DFT results

compound; case; method; remark; result
monoclinic HfO2(010) between TiN(001) electrodes with 7.5 more O per nm²; "Ti atom (bonded to 4 N at 1.90 to 2.22 Å and 2 O at 2.02 to 2.31 Å; 2.6 Å from the defect's centre; in the electrode's outer plane) at an N vacancy (in the electrode's outer plane) in a stack"; r2SCAN ΔSCF; "atoms' shifts narrowly missed their lab check; one small model of the interface; includes a wider rearrangement of the stack; atoms move off their sites"; EB(Ti 2p, with defect) − EB(Ti 2p, same atom without defect) -0.58 eV
antiferrodistortive SrTiO3; W_Ti center, charge +2, atom: Ti with 6 O at 1.93 to 1.98 Å, 5.5 Å from the defect; r2SCAN ΔSCF; such values missed their lab check, which had only other elements; "ΔEB(Ti 2p) relative to the perfect crystal 0.06 eV; initial-state contribution to the Ti 2p core-level shift relative to the perfect crystal 0.04 eV; screening contribution to the Ti 2p binding-energy shift with respect to the pristine crystal 0.02 eV"